| Formula | Symmetry | Theory | Result |
|---|---|---|---|
| NaH3F4 | R-3c | r2SCAN shifted to the HSE06 gap | n_o(589 nm) 1.33; refractive index n_c at 589 nm 1.27 |
| Mg2CrTi3S8 | R-3m | HSE06 | calculated energy gap 1.15 eV |